DFT results

Formula  System  Theory  Remark  Result
two-atom system of uncharged S and Ga in free space  lowest-energy electronic solution found, vs. two non-interacting atoms  scalar-relativistic Hartree-Fock  not checked against measurements  pair potential V(r) at r = 0.5 Å 975.8 eV; pair potential V(r) at r = 0.6 Å 543.4 eV; pair potential V(r) at r = 0.7 Å 304.3 eV; pair potential V(r) at r = 0.8 Å 180.3 eV; pair potential V(r) at r = 0.9 Å 112.9 eV; pair potential V(r) at r = 1 Å 73.40 eV
an isolated pair of neutral Rb and Os atoms  lowest electronic state found, relative to the separate atoms  scalar-relativistic LDA  not checked against measurements  pair potential V(r) at r = 0.8 Å 589.1 eV; pair potential V(r) at r = 0.9 Å 361.4 eV; pair potential V(r) at r = 1 Å 224.2 eV
two-atom system of uncharged Ar and V in free space  lowest-energy electronic solution found, vs. two non-interacting atoms  scalar-relativistic r²SCAN  not checked against measurements  pair potential V(r) at r = 0.2 Å 7987.8 eV; pair potential V(r) at r = 0.25 Å 5096.3 eV; pair potential V(r) at r = 0.3 Å 3349.2 eV; pair potential V(r) at r = 0.35 Å 2290.0 eV; pair potential V(r) at r = 0.4 Å 1616.0 eV; pair potential V(r) at r = 0.45 Å 1169.4 eV
two-atom system of uncharged He and Bi in free space  lowest-energy electronic solution found, vs. two non-interacting atoms  scalar-relativistic LDA  not checked against measurements; lacks spin-orbit coupling, which matters here  pair potential V(r) at r = 0.6 Å 174.6 eV; pair potential V(r) at r = 0.7 Å 107.8 eV; pair potential V(r) at r = 0.8 Å 68.31 eV; pair potential V(r) at r = 0.9 Å 43.76 eV; pair potential V(r) at r = 1 Å 28.23 eV; pair potential V(r) at r = 1.1 Å 18.35 eV
two-atom system of uncharged Na and Cu in free space  lowest-energy electronic solution found, vs. two non-interacting atoms  scalar-relativistic ωB97M-V  not checked against measurements  pair potential V(r) at r = 1 Å 49.50 eV; pair potential V(r) at r = 1.1 Å 30.17 eV; pair potential V(r) at r = 1.2 Å 18.64 eV; pair potential V(r) at r = 1.3 Å 11.64 eV; pair potential V(r) at r = 1.4 Å 7.271 eV; pair potential V(r) at r = 1.5 Å 4.446 eV
two-atom system of uncharged Se and Xe in free space  lowest-energy electronic solution found, vs. two non-interacting atoms  scalar-relativistic r²SCAN  not checked against measurements  pair potential V(r) at r = 2.2 Å 1.699 eV; pair potential V(r) at r = 2.4 Å 0.873 eV; pair potential V(r) at r = 2.6 Å 0.724 eV; pair potential V(r) at r = 2.8 Å 0.432 eV; pair potential V(r) at r = 3 Å 0.177 eV; pair potential V(r) at r = 3.25 Å 0.037 eV
two-atom system of uncharged Li and As in free space  lowest-energy electronic solution found, vs. two non-interacting atoms  scalar-relativistic CCSD(T)  not checked against measurements  pair potential V(r) at r = 0.35 Å 573.5 eV; pair potential V(r) at r = 0.4 Å 419.3 eV; pair potential V(r) at r = 0.45 Å 314.1 eV; pair potential V(r) at r = 0.5 Å 237.5 eV; pair potential V(r) at r = 0.6 Å 137.0 eV; pair potential V(r) at r = 0.7 Å 80.98 eV
an isolated pair of neutral He and Ca atoms  lowest electronic state found, relative to the separate atoms  scalar-relativistic ωB97M-V  not checked against measurements  pair potential V(r) at r = 0.25 Å 681.7 eV; pair potential V(r) at r = 0.3 Å 472.8 eV; pair potential V(r) at r = 0.35 Å 335.2 eV; pair potential V(r) at r = 0.4 Å 242.3 eV; pair potential V(r) at r = 0.45 Å 178.8 eV; pair potential V(r) at r = 0.5 Å 134.7 eV
an isolated pair of neutral Rh and Cd atoms  lowest electronic state found, relative to the separate atoms  scalar-relativistic LDA  not checked against measurements  pair potential V(r) at r = 0.8 Å 583.5 eV; pair potential V(r) at r = 0.9 Å 356.1 eV; pair potential V(r) at r = 1 Å 226.8 eV; pair potential V(r) at r = 1.1 Å 146.8 eV; pair potential V(r) at r = 1.2 Å 94.97 eV; pair potential V(r) at r = 1.3 Å 61.20 eV
two-atom system of uncharged As and Mo in free space  lowest-energy electronic solution found, vs. two non-interacting atoms  scalar-relativistic CCSD(T)  not checked against measurements  pair potential V(r) at r = 0.45 Å 2939.8 eV; pair potential V(r) at r = 0.5 Å 2154.4 eV; pair potential V(r) at r = 0.6 Å 1133.3 eV; pair potential V(r) at r = 0.7 Å 644.4 eV; pair potential V(r) at r = 0.8 Å 392.7 eV; pair potential V(r) at r = 0.9 Å 249.4 eV
two-atom system of uncharged Kr and Lu in free space  lowest-energy electronic solution found, vs. two non-interacting atoms  scalar-relativistic Hartree-Fock  not checked against measurements  pair potential V(r) at r = 3.75 Å 0.114 eV
two-atom system of uncharged O and V in free space  lowest-energy electronic solution found, vs. two non-interacting atoms  scalar-relativistic MP2  not checked against measurements  pair potential V(r) at r = 0.4 Å 800.2 eV; pair potential V(r) at r = 0.45 Å 585.2 eV; pair potential V(r) at r = 0.5 Å 425.5 eV; pair potential V(r) at r = 0.6 Å 222.7 eV; pair potential V(r) at r = 0.7 Å 116.8 eV; pair potential V(r) at r = 0.8 Å 62.27 eV
two-atom system of uncharged He and Pt in free space  lowest-energy electronic solution found, vs. two non-interacting atoms  scalar-relativistic MP2  not checked against measurements; lacks spin-orbit coupling, which matters here  pair potential V(r) at r = 0.6 Å 139.3 eV; pair potential V(r) at r = 0.7 Å 79.10 eV; pair potential V(r) at r = 0.8 Å 45.72 eV; pair potential V(r) at r = 0.9 Å 26.39 eV; pair potential V(r) at r = 1 Å 14.98 eV; pair potential V(r) at r = 1.1 Å 8.266 eV
two-atom system of uncharged Ne and Ag in free space  lowest-energy electronic solution found, vs. two non-interacting atoms  scalar-relativistic r²SCAN  not checked against measurements  pair potential V(r) at r = 0.2 Å 8722.5 eV; pair potential V(r) at r = 0.25 Å 5366.3 eV; pair potential V(r) at r = 0.3 Å 3507.6 eV; pair potential V(r) at r = 0.35 Å 2423.8 eV; pair potential V(r) at r = 0.4 Å 1744.9 eV; pair potential V(r) at r = 0.45 Å 1272.5 eV
two-atom system of uncharged B and Hf in free space  lowest-energy electronic solution found, vs. two non-interacting atoms  scalar-relativistic ωB97M-V  not checked against measurements; lacks spin-orbit coupling, which matters here  pair potential V(r) at r = 1.3 Å 8.123 eV; pair potential V(r) at r = 1.4 Å 4.403 eV; pair potential V(r) at r = 1.5 Å 2.017 eV; pair potential V(r) at r = 1.6 Å 0.376 eV; pair potential V(r) at r = 1.8 Å -1.485 eV
two-atom system of uncharged Ne and I in free space  lowest-energy electronic solution found, vs. two non-interacting atoms  scalar-relativistic MP2  not checked against measurements  pair potential V(r) at r = 1.1 Å 57.83 eV; pair potential V(r) at r = 1.2 Å 37.51 eV; pair potential V(r) at r = 1.3 Å 25.02 eV; pair potential V(r) at r = 1.4 Å 17.15 eV; pair potential V(r) at r = 1.5 Å 12.02 eV; pair potential V(r) at r = 1.6 Å 8.538 eV
two-atom system of uncharged Rb and Ru in free space  lowest-energy electronic solution found, vs. two non-interacting atoms  scalar-relativistic MP2  not checked against measurements  pair potential V(r) at r = 0.45 Å 3367.7 eV; pair potential V(r) at r = 0.5 Å 2403.0 eV; pair potential V(r) at r = 0.6 Å 1327.3 eV; pair potential V(r) at r = 0.7 Å 795.5 eV; pair potential V(r) at r = 0.8 Å 493.3 eV; pair potential V(r) at r = 0.9 Å 305.9 eV
two-atom system of uncharged Cu and Ge in free space  lowest-energy electronic solution found, vs. two non-interacting atoms  scalar-relativistic ωB97M-V  not checked against measurements  pair potential V(r) at r = 1.2 Å 35.58 eV; pair potential V(r) at r = 1.3 Å 21.66 eV; pair potential V(r) at r = 1.4 Å 13.02 eV; pair potential V(r) at r = 1.5 Å 7.410 eV; pair potential V(r) at r = 1.6 Å 3.739 eV; pair potential V(r) at r = 1.8 Å -0.122 eV
an isolated pair of neutral Na atoms  lowest electronic state found, relative to the separate atoms  scalar-relativistic MP2  not checked against measurements  pair potential V(r) at r = 0.35 Å 848.0 eV; pair potential V(r) at r = 0.4 Å 599.3 eV; pair potential V(r) at r = 0.45 Å 436.5 eV; pair potential V(r) at r = 0.5 Å 327.7 eV; pair potential V(r) at r = 0.6 Å 203.1 eV; pair potential V(r) at r = 0.7 Å 142.3 eV
two-atom system of uncharged Ca and As in free space  lowest-energy electronic solution found, vs. two non-interacting atoms  scalar-relativistic MP2  not checked against measurements  pair potential V(r) at r = 1.8 Å 4.739 eV; pair potential V(r) at r = 2 Å 1.807 eV; pair potential V(r) at r = 2.2 Å 0.408 eV
two-atom system of uncharged Be and Ne in free space  lowest-energy electronic solution found, vs. two non-interacting atoms  scalar-relativistic r²SCAN  not checked against measurements  pair potential V(r) at r = 0.6 Å 81.88 eV; pair potential V(r) at r = 0.7 Å 46.21 eV; pair potential V(r) at r = 0.8 Å 26.35 eV; pair potential V(r) at r = 0.9 Å 15.31 eV; pair potential V(r) at r = 1 Å 9.161 eV; pair potential V(r) at r = 1.1 Å 5.716 eV
two-atom system of uncharged In and Au in free space  lowest-energy electronic solution found, vs. two non-interacting atoms  scalar-relativistic r²SCAN  not checked against measurements  pair potential V(r) at r = 0.9 Å 497.5 eV; pair potential V(r) at r = 1 Å 316.6 eV; pair potential V(r) at r = 1.1 Å 204.3 eV; pair potential V(r) at r = 1.2 Å 133.1 eV; pair potential V(r) at r = 1.3 Å 87.15 eV; pair potential V(r) at r = 1.4 Å 56.19 eV
two-atom system of uncharged Se and Ba in free space  lowest-energy electronic solution found, vs. two non-interacting atoms  scalar-relativistic r²SCAN  not checked against measurements  pair potential V(r) at r = 0.7 Å 920.3 eV; pair potential V(r) at r = 0.8 Å 556.8 eV; pair potential V(r) at r = 0.9 Å 350.3 eV; pair potential V(r) at r = 1 Å 230.4 eV; pair potential V(r) at r = 1.1 Å 156.0 eV; pair potential V(r) at r = 1.2 Å 106.9 eV
an isolated pair of neutral Nb and Pt atoms  lowest electronic state found, relative to the separate atoms  scalar-relativistic MP2  not checked against measurements; lacks spin-orbit coupling, which matters here; far from CCSD(T), as second order isn't enough  pair potential V(r) at r = 1.6 Å 6.684 eV; pair potential V(r) at r = 1.8 Å -2.387 eV